DFT results

compound; method; remark; result
tetragonal yttrium disilicide (001)/cubic zinc selenide (100) interface; r2SCAN+rVV10; this method failed a lab check: work of separation; work of separation 1.43 J/m²
cubic ceria(111)/orthorhombic La3TaO7(110) interface; r2SCAN+rVV10; -; "work of separation 1.22 J/m²; shortest distance across 2.09 Å; interface dipole 1.55 eV"